DFT results

KV5S8 in C2/m, neutral V vacancy (site 2 of 3), 28-atom cell / GGA-PBEsol / N(E) within ~0.4 eV of E<sub>F</sub> 0.591 states/eV per atom / degree of spin polarisation around E<sub>F</sub> 4.22 % / total magnetic moment per cell 1.929 μB / maximum local spin moment 0.725 μB